formula; space group; system; theory; remark; result
Tl₃InSe₄ (thallium indium selenide); I4̄2m, #121; temperature: 600, bands: hse06, carriers: electrons, doping: 19; r2SCAN's bands fitted to HSE06's (with spin-orbit coupling); -; band-gap energy of the bands employed, from HSE06 with spin-orbit coupling (SOC) 0.85 eV
Bi₁₃O₂₀ (bismuth oxide); I23, #197; -; r²SCAN; the magnetic order is undecided; magnetization M 0.03 Bohr magnetons per atom